Simulation summary

When an In atom (bonded to 6 O; 3.99 Å from the defect) at an O vacancy holding one H (charge -1; as H on metal; the missing O was bonded to 3 In; nearest metals In at 1.9 Å, In at 2.0 Å, In at 3.4 Å, In at 3.5 Å and Zn at 3.5 Å) in non-crystalline In-Zn oxide of metal composition In:Zn = 5:1 is calculated with LAK on r2SCAN geometries (remark: such values missed their lab check, which had only other elements; a learned potential made the glass; it may ionize in a larger cell; metals trap two of the electrons, and in HSE06 such forms are almost never as stable as charge +1), the quadrupole coupling C_Q of ¹¹⁵In is 190 MHz.